Q: What does r2SCAN give for S4ScTi2 [C2/m]?
A: The resistivity × MFP, worst axis is 59.6 ×10⁻¹⁶ Ω m².

Q: What does r2SCAN give for Y4MgRuZn2 [R-3m]?
A: The resistivity × MFP, worst axis is 35.1 ×10⁻¹⁶ Ω m².

Q: What does r2SCAN+U give for La3CoO7 [Cmcm]?
A: The resistivity × MFP, worst axis is 189 ×10⁻¹⁶ Ω m² and the degree of transport spin polarisation is 36 %.

Q: What does r2SCAN give for Fe2Hf3Sc2 [C2/m]?
A: The resistivity × MFP, worst axis is 51.5 ×10⁻¹⁶ Ω m².

Q: What does r2SCAN give for InNi3 [I4/mmm]?
A: The resistivity × MFP, worst axis is 17.4 ×10⁻¹⁶ Ω m².

Q: What does r2SCAN give for Al12GeMg16 [Cm]?
A: The resistivity × MFP, worst axis is 23.4 ×10⁻¹⁶ Ω m².

Q: What does r2SCAN give for AgAuBaSr [Amm2]?
A: The resistivity × MFP, worst axis is 28.4 ×10⁻¹⁶ Ω m².

Q: What does r2SCAN give for SrCu2AgSb2 [P-3m1]?
A: The resistivity × MFP, worst axis is 44.0 ×10⁻¹⁶ Ω m².

Q: What does r2SCAN give for PSbZr2 [P63/mmc]?
A: The resistivity × MFP, worst axis is 46.1 ×10⁻¹⁶ Ω m².

Q: What does r2SCAN give for B4TaTi [Immm]?
A: The resistivity × MFP, worst axis is 9.35 ×10⁻¹⁶ Ω m².

Q: What does r2SCAN give for La2Pd3PtSb4 [P-4m2]?
A: The resistivity × MFP, worst axis is 40.1 ×10⁻¹⁶ Ω m².

Q: What does r2SCAN give for Fe5HfTa4 [P4/mmm]?
A: The resistivity × MFP, worst axis is 12.6 ×10⁻¹⁶ Ω m² and the degree of transport spin polarisation is 59 %.

Q: What does r2SCAN give for Ga9LaPd3 [C2/m]?
A: The resistivity × MFP, worst axis is 18.7 ×10⁻¹⁶ Ω m².

Q: What does r2SCAN give for Ni5Pd [Pmmn]?
A: The resistivity × MFP, worst axis is 6.67 ×10⁻¹⁶ Ω m² and the degree of transport spin polarisation is 31 %.

Task: estimate the r2SCAN result for Sm5Ru19P12 [P-62m].
Answer: resistivity × MFP, worst axis 74.6 ×10⁻¹⁶ Ω m²

Q: What does r2SCAN give for AgGeS2 [Pmn21]?
A: The resistivity × MFP, worst axis is 888 ×10⁻¹⁶ Ω m².

Q: What does r2SCAN give for Mg4Ag3In [P4/mmm]?
A: The resistivity × MFP, worst axis is 12.7 ×10⁻¹⁶ Ω m².

Q: What does r2SCAN give for Cu6GaZn8 [R-3]?
A: The resistivity × MFP, worst axis is 10.2 ×10⁻¹⁶ Ω m².

Q: What does r2SCAN+U+rVV10 give for Cr2F12Rb [P1]?
A: The resistivity × MFP, worst axis is 302 ×10⁻¹⁶ Ω m² and the degree of transport spin polarisation is 100 %.

Task: estimate the r2SCAN result for B7MnTa3 [Cmcm].
Answer: resistivity × MFP, worst axis 16.8 ×10⁻¹⁶ Ω m²

Task: estimate the r2SCAN result for Ga3O2Sc9 [P-3m1].
Answer: resistivity × MFP, worst axis 43.1 ×10⁻¹⁶ Ω m² and degree of transport spin polarisation 11 %

Q: What does r2SCAN give for Mg4Pt5Sc [P4/mmm]?
A: The resistivity × MFP, worst axis is 19.3 ×10⁻¹⁶ Ω m².

Task: estimate the r2SCAN result for IrRh3Sn4Sr2 [P-4m2].
Answer: resistivity × MFP, worst axis 54.4 ×10⁻¹⁶ Ω m²

Task: estimate the r2SCAN result for Au2BiGa [C2/m].
Answer: resistivity × MFP, worst axis 9.98 ×10⁻¹⁶ Ω m²

Task: estimate the r2SCAN result for ZrTiNi2Cu2Al2 [P-4m2].
Answer: resistivity × MFP, worst axis 17.1 ×10⁻¹⁶ Ω m²

Task: estimate the r2SCAN result for Mg17CuZn11 [Cm].
Answer: resistivity × MFP, worst axis 18.1 ×10⁻¹⁶ Ω m²

Task: estimate the r2SCAN+rVV10 result for BiCrSe2 [P21/m].
Answer: resistivity × MFP, worst axis 574 ×10⁻¹⁶ Ω m²

Q: What does r2SCAN+rVV10 give for AgBr9Cs3Pb2 [P-3m1]?
A: The resistivity × MFP, worst axis is 61.3 ×10⁻¹⁶ Ω m².

Q: What does r2SCAN+rVV10 give for Cu2InTe2S [Cc]?
A: The resistivity × MFP, worst axis is 33.8 ×10⁻¹⁶ Ω m².

Task: estimate the r2SCAN result for SiSr2Zn5 [Cmcm].
Answer: resistivity × MFP, worst axis 26.7 ×10⁻¹⁶ Ω m² and degree of transport spin polarisation 2 %

Task: estimate the r2SCAN result for AsLuPd [P-62m].
Answer: resistivity × MFP, worst axis 152 ×10⁻¹⁶ Ω m²

Task: estimate the r2SCAN result for LaPd5Sb2 [Immm].
Answer: resistivity × MFP, worst axis 23.3 ×10⁻¹⁶ Ω m²